Computed values

When Zr4PdPtSi4 (space group C2/m) is calculated with r2SCAN, the mean distance from Pt to its 4 nearest neighbours is 2.436 Å and the mean distance from Pd to its 4 nearest neighbours is 2.428 Å. We ran r²SCAN+rVV10 on PtGeS2Se (space group C2/m) and found that its mean distance from Pt to its 4 nearest neighbours is 2.380 Å.